First-principles data

Formula, Symmetry, Functional, Result
calcium iron copper carbide (CaFeCuC), "P4/nmm, #129", DFT-r2SCAN, formation energy 0.0 eV per atom
rubidium neptunium tantalum oxide (Rb2NpTa3O12), "R-3m, #166", DFT-r2SCAN, theoretical least direct gap with spin-orbit coupling 0.79 eV
Ca-Pd-In compound Ca3Pd2In9, "Immm, #71", DFT-r2SCAN, mean Bader basin volume (Ca) 15.2 Å³; mean Bader basin volume (Pd) 23.2 Å³; mean Bader basin volume (In) 26.9 Å³
cesium manganese arsenide (CsMnAs), "P4/nmm, #129", r²SCAN+rVV10, distance to the next valence band of its spin 0.00 eV